Computed values

Within MACE-MPA-0 (machine-learned potential), Cd3Hg3SSe5 (space group #8) is found to have a compression modulus of 40 GPa. Within PET-OMat-S (machine-learned potential), NiSiP2 (space group Ima2) is found to have a compression modulus of 105 GPa. Mn2Fe3Co2 (space group #107) was studied in PET-OMat-S (machine-learned potential), where its compression modulus equals 119 GPa. CdFe2O4 (space group Imma) (on the lattice of MgFe2O4) was studied in HSE06, where its compression modulus equals 276 GPa. IrPb2 (space group #225) was studied in PBEsol, where its compression modulus equals 102 GPa. Within PET-OMat-S (machine-learned potential), Sc4ZrHg (space group #123) is found to have a compression modulus of 63 GPa. BiSbSeTe2 (space group #160) was studied in PET-OMat-S+D3(BJ) (machine-learned potential), where its compression modulus equals 36 GPa. Within r2SCAN, Nb3Cr2Mo4 (space group #164) is found to have a compression modulus of 231 GPa. Within PET-OMAD-S (machine-learned potential), Sc4CSeS2 (space group #66) is found to have a compression modulus of 105 GPa. YIrP (space group P-6m2) was studied in PET-OMat-S (machine-learned potential), where its compression modulus equals 141 GPa. BiAgSeTe (space group #166) was studied in MACE-MPA-0+D3(BJ) (machine-learned potential), where its compression modulus equals 36 GPa. Within PBEsol, Ca3Ga (space group #123) is found to have a compression modulus of 25 GPa. Within PET-OMat-S (machine-learned potential), Co3CuInBi (space group #156) is found to have a compression modulus of 122 GPa. Within PET-OMat-S (machine-learned potential), Ca2Co3NiSi4 (space group C222) is found to have a compression modulus of 108 GPa. LaCo12B6 (space group #166) was studied in SevenNet-0 (machine-learned potential), where its compression modulus equals 199 GPa. ordered Ge0.125Si0.875 (space group #115) was studied in PBEsol, where its compression modulus equals 91 GPa. SrPbGe2O6 (space group #225) was studied in PBEsol, where its compression modulus equals 180 GPa. Within PET-OMat-S (machine-learned potential), Nb3Co8Zn (space group #156) is found to have a compression modulus of 194 GPa. Ni2Pd (space group #10) was studied in EAM (force field), where its compression modulus equals 147 GPa. NbCo2 (space group #12) was studied in r2SCAN (remark: doubtful: it relaxed to a cell whose proportions differ from the given one's by over 8%), where its compression modulus equals 190 GPa. Within HSE06, rhombohedral Lu6MoO12 is found to have a compression modulus of 160 GPa. FePt4Ni4 (space group #139) was studied in MACE-MPA-0 (machine-learned potential), where its compression modulus equals 226 GPa. Within PET-OMat-S (machine-learned potential), In3Ga4SbAs6 (space group R3m) is found to have a compression modulus of 51 GPa. Rh7Ag (space group #225) was studied in HSE06, where its compression modulus equals 256 GPa.